wurtzite aluminium nitride, Ti_{Al}-Mg_{Al} pair, charge +1, spin 1/2, about Cs symmetry, nucleus: N with 4 Al at 1.89 to 1.90 Å, 2.91 Å from the atom with the most spin
functional: DD-PBE0 on HSE06 geometries
¹⁴N isotropic hyperfine coupling constant: 2.55 MHz
¹⁴N anisotropic hyperfine constant b (A∥ = a + 2b): 3.42 MHz
¹⁴N nuclear quadrupole coupling constant: 0.42 MHz
Voronoi spin population of the atom: 0.061 electrons

elementary step cyclo[CH(SiI3)CHCHCHCH]* → cyclo[CH(SiI2)CHCHCHCH]* + I* on C54-type TiSi2(131) with mixed Si/Ti termination (lattice setting a < b < c)
functional: rev-vdW-DF2
remark: this method missed its lab check; close to its periodic image, so may depend on the cell's size; it probably has a faster way to split
intrinsic activation energy of the surface step, from the adsorbed reactant: 0.09 eV
saddle-point energy with respect to the gaseous reactant: -2.30 eV

V_O + F near the interface of o-Hf0.5Zr0.5O2(100) on amorphous Al2O3, d_int = 0.0 Å (in a-Al2O3, from interface #1)
functional: HSE06
remark: one site in one model; a lower structure may be missing; not checked against measurements
binding energy (positive if bound) relative to interstitial F 6.0 Å into the orthorhombic Hf0.5Zr0.5O2 (Fermi level at the VBM of orthorhombic Hf0.5Zr0.5O2): 3.09 eV
binding energy (positive if bound) relative to interstitial F 6.0 Å into the orthorhombic Hf0.5Zr0.5O2 (Fermi level at mid-gap of orthorhombic Hf0.5Zr0.5O2): 3.09 eV

interstitial O2 in amorphous Ga-Zn-O (Ga:Zn = 1:2)
functional: HSE06
remark: a learned potential made the glass; not checked against measurements; it may sooner change its charge at most sites; a lower hop is often missed; one hop doesn't show how mobile it is; the sites that gave a value needn't be typical
standard deviation across sites next to voids of the minimum single-jump diffusion barrier of O2 (q = 0): 0.69 eV

bare Ag(111), reaction H2O → OH* + H* (dissociative adsorption), 1.15 nm² cell
functional: r2SCAN+rVV10
transition-state interatomic distance of the H–O bond broken in the reaction: 1.57 Å
lower bound on the magnitude of the imaginary frequency at the transition state: 1087 1/cm

rhombohedral lanthanum aluminium oxide (No. 167), V_{O}-N_{O} pair, defect charge of -1
functional: r²SCAN
Al Bader charge (one atom, 1.4 Å from the defect center): 2.17 e
La Bader charge (one atom, 2.2 Å from the defect center): 1.97 e
La Bader charge (one atom, 2.3 Å from the defect center): 2.01 e
mean Bader charge on 2 O atoms at 2.4 Å from the defect centre: -1.58 e
O Bader charge (one atom, 2.9 Å from the defect center): -1.56 e
Al Bader charge (one atom, 2.9 Å from the defect center): 2.50 e

amorphous Ga2O3, O atom (of a hydroxyl; neighbours Ga at 1.87 Å (which has 4 O), Ga at 1.98 Å (5 O); H at 0.967 Å; 0.97 Å from the defect) at interstitial H (charge +1; as a hydroxyl; nearest metals Ga at 2.4 Å, Ga at 2.4 Å, Ga at 2.8 Å, Ga at 3.0 Å and Ga at 3.3 Å)
functional: LAK on r2SCAN geometries
remark: such values missed their lab check; a learned potential made the glass
¹⁷O C_Q: 7.11 MHz
η (EFG): 0.85

amorphous In-Ga-Zn oxide (In:Ga:Zn = 1:2:1), O atom (bonded to 1 In and 2 Ga; 3.20 Å from the defect) at an O vacancy (charge 0; the missing O was bonded to 1 In and 2 Ga; nearest metals Ga at 1.4 Å, Ga at 1.5 Å, In at 3.3 Å, In at 3.4 Å and Ga at 3.5 Å)
functional: r²SCAN
remark: such values missed their lab check; a learned potential made the glass; includes a lasting rearrangement of the glass
¹⁷O C_Q: 5.22 MHz
η (EFG): 0.61

clean Si0.5Ge0.5(100)-p(2×2) with buckled dimers, C atom (bonded to H and 2 C; one of 3 alike) of intact adsorbed pyridine, coverage 0.82 × 10¹⁴ cm⁻²
functional: r2SCAN ΔSCF on r2SCAN+rVV10 geometries
remark: not checked against measurements; one random arrangement of the alloy; less sure, as electrons probably drifted into a level that the hole pulls down
C 1s core-level shift with respect to C with H and 2 C neighbors in free pyridine, mean over 3 such atoms: -0.37 eV
final-state (screening) part of the C 1s shift (relative to C bonded to H and 2 C in gaseous pyridine, a mean over 3 such atoms): -2.16 eV

clean GaAs(110), reaction Zn(CH3)2(g) → ZnCH3* + CH3* (dissociative adsorption; ZnCH3 goes to the As atom and CH3 to the Ga atom) at two top atoms that face each other across a trough (bare Ga and bare As), 1.35 nm² cell
functional: r2SCAN+rVV10
remark: not checked against measurements
adsorption energy before reaction (negative if bound): -0.72 eV
energy of reaction, from isolated reactants to product: -0.93 eV

oxidative addition RhCl(CO)(g) + Cl2(g) → RhCl3(CO)(g)
functional: ωB97M-V//ωB97X-D3(BJ)
remark: this method missed its lab check on activation energies; DFT didn't confirm the whole path; spin-contaminated; a lower saddle may exist; part of the path wasn't followed, so the barrier may be higher
ΔH‡ (298 K, singlet, vs. separated reactants): -48.0 kJ/mol

vanadium(III) nitride (No. 187), diffusion of interstitial Fe
functional: optB86b-vdW on r2SCAN geometries
remark: not checked against measurements
Em (3D): 2.10 eV
solution energy at the highest saddle point, relative to bulk Fe: 9.47 eV

amorphous 10:1:1 indium-gallium-zinc oxide, O atom (bonded to 4 In; 2.74 Å from the defect) at an O vacancy (charge 0; the missing O was bonded to 4 In; nearest metals In at 1.4 Å, In at 2.1 Å, In at 2.2 Å, In at 2.5 Å and In at 3.8 Å)
functional: r²SCAN
remark: not checked against measurements; a learned potential made the glass; it may ionize in a larger cell; with the core hole its sign may differ
O 1s binding energy shift without final-state effects, relative to the O average in the defect-free film: 0.10 eV
O 1s binding energy shift without final-state effects, relative to the same atom in the absence of the defect: -0.13 eV

ordered Hf0.5Zr0.5O2 (No. 7), Sc_{Hf}-Ga_{Hf} pair, polar orthorhombic phase, Hf and Zr in alternate (001) planes, charge -1, spin 1/2, about C1 symmetry, nucleus: O with 1 Sc at 2.05 Å, 1 Zr at 2.11 Å and 1 Hf at 2.17 Å, 2.69 Å from the atom with the most spin
functional: r2SCAN on HSE06 geometries
remark: this charge is never the stable one
¹⁷O quadrupole coupling constant: 1.56 MHz
Voronoi spin population of the atom: 0.083 electrons

amorphous 3:1:1 indium-gallium-zinc oxide, Ga atom (bonded to 4 O at 1.81 to 1.90 Å) (the lower in coupling of 2 such), quenched, defect-free, sample ID 6
functional: r2SCAN with semicore states
remark: such values missed their lab check; a learned potential made the glass
⁷¹Ga quadrupole coupling constant (C_Q): -23.6 MHz

Ir(acac)3 adsorbed on Ir(211) precovered with 5.5 CO per nm², 1.82 nm² cell, acac: acetylacetonate
functional: rev-vdW-DF2
remark: this method missed its lab check on clean surfaces
adsorption energy ΔE_ads (exothermic negative): -2.07 eV
change in E_ads with respect to the pristine surface (positive = less strongly bound): 1.15 eV

the aqueous cleavage of the Si-Cl bond of Si(SiH3)3-Cl (a cluster model of silicon after a halogen's etch) by HF, 6 further explicit waters, etchant at 1 mol/L, associative path
functional: LC-ωPBE-D3(BJ)/SMD//B3LYP-D4
remark: this method missed its lab check; the change with temperature is unreliable; rough, as its top isn't a saddle
log10(k_Eyring/s⁻¹) per bond at 80 °C with 1 mol/L etchant: 6.0

amorphous 3:2:1 indium-gallium-zinc oxide, O atom (bonded to 3 In and 1 Ga; to 2 In and 1 Ga without the defect; 2.51 Å from the defect) at an O vacancy with one H 6.8 Å away (charge +1; as H on metal; the missing O was bonded to 2 In, 1 Ga and 1 Zn; the metals nearest to the vacant site are Zn at 1.9 Å, In at 1.9 Å, Ga at 2.3 Å, In at 2.5 Å and In at 3.4 Å)
functional: r²SCAN
remark: not checked against measurements; a learned potential made the glass; includes a lasting rearrangement of the glass; without the cell's charged background, about 0.2 eV higher per unit of positive charge; with the core hole its sign may differ
O 1s binding energy shift without final-state effects, relative to the O average in the defect-free film: -0.05 eV
O 1s binding energy shift without final-state effects, relative to the same atom in the absence of the defect: 0.22 eV

clean rhodium (111) surface, ordered monolayer of the phosphonic acid C18H39O3P (R-PO(OH)2 → RPO3* + H2, R = octadecyl), surface density 3.22 molecules per nm², 1 in each cell
functional: r2SCAN+rVV10 on rev-vdW-DF2 geometries
remark: not checked against measurements
grafting energy per molecule from the vapour onto the ungrafted surface (favourable when negative): -2.48 eV
bare-substrate work function: 5.25 eV

hydroxylated m-HfO2(001) with 7.6 bridging OH per nm², reaction O-H* + SiH(NMe2)3 → O-SiH(NMe2)2* + HNMe2 (first ligand exchange), lateral cell size 1.06 nm²
functional: RPBE//r2SCAN+rVV10
remark: r2SCAN+rVV10 missed its lab check on barriers; the path ends above the lowest product, and the step's own rise may be far lower
maximum rise in energy from any state to a later one on the full reaction and desorption profile: 1.29 eV

reaction Al(N(CH3)2)2* → Al(N(CH3)2)* + N(CH3)2* on Al/Cu-terminated θ-CuAl2(101)
functional: r2SCAN+rVV10//rev-vdW-DF2
remark: the same calculation in rev-vdW-DF2 missed its lab check; the surface itself rearranges
intrinsic activation energy of the surface step, from the adsorbed reactant: 0.49 eV

CH3 adsorbed on Al-terminated Al3Ta(110) precovered with 8.6 Cl per nm², lateral cell area: 1.4 nm²
functional: rev-vdW-DF2
remark: this method missed its lab check on clean surfaces; the surface itself rearranges; the layer rearranges into a lower form than its reference; may include a further rebuilding of the surface
adsorption energy ΔE_ads (exothermic negative): -1.21 eV
change in E_ads with respect to the pristine surface (positive = less strongly bound): 0.92 eV

a Si dangling bond (backed by three Si) near the interface of Al2O3 on Si(001), 0.5 Å into the Si from interface 2, the lower (001) face of Si against Al2O3, total charge 0, reaction: Si• + HF → Si-F + H
functional: RPBE
remark: one path at one site in one model; an end point may not be fully relaxed; not checked against measurements
reaction energy from isolated reactants to isolated products: 0.35 eV

3C-SiC:Zn (F-43m, 1.56% of C sites, [Zn] = 7.6×10²⁰ cm⁻³), periodic charge-neutral doping, pristine r2SCAN lattice constants, SOC not included
functional: r²SCAN
remark: not checked against measurements
change in energy with doping of the lowest level split from the top of the valence band, for majority spin: -0.108 eV
spectral weight w of the lowest-lying sublevel of the majority-spin valence-band edge: 86 %
shift of the second-lowest majority-spin VBM-derived level upon doping: 1.402 eV
spectral weight of the 2nd-lowest sublevel of the split VB edge for majority spin: 10 %